First-principles data

We ran r2SCAN+rVV10 on initially bare amorphous Al2O3, after replacing 5.4 O per nm² by S (1.11 nm² cell) (remark: a rebuilt layer, which a real surface needn't reach; from a provisional projection; one patch of a glass that a learned potential made) and found that its baseline mean ICOHP per surviving Al–O back bond, prior to modification, surface Al that goes on to bond 1 added S is -5.77 eV and its mean ICOHP of the intact Al–O back bonds after modification, for surface Al bonded to 1 added S is -5.39 eV. When the (0001) surface of hexagonal La2O3, initially bare, after adsorbing 5.8 HF per square nanometre (1.20 nm² surface cell) is calculated with r2SCAN+rVV10 (remark: a rebuilt layer, which a real surface needn't reach; from a provisional projection), the baseline mean ICOHP per surviving La–O back bond, prior to modification, surface La that goes on to bond 1 added F is -3.37 eV and the mean ICOHP of the intact La–O back bonds after modification, for surface La bonded to 1 added F is -3.45 eV. We ran r2SCAN+rVV10 on initially clean monoclinic ZrO2(-111) with 10.5 HBr per nm² adsorbed (1.33 nm² surface cell) (remark: a rebuilt layer, which a real surface needn't reach; from a provisional projection) and found that its baseline mean ICOHP per surviving Zr–O back bond, prior to modification, surface Zr that goes on to bond 1 added Br is -4.08 eV and its mean ICOHP of the intact Zr–O back bonds after modification, for surface Zr bonded to 1 added Br is -4.10 eV.